First-principles data

compound; symmetry; theory; result
CsTaVS5; P-1; r2SCAN+rVV10; magnetic moment per atom 0.00 μ_B/atom
BaZr(PO4)2; P-3; r2SCAN shifted to the HSE06 gap; "ordinary index n_o at 589 nm (E ⊥ c) 1.70; n_c(589 nm) 1.73"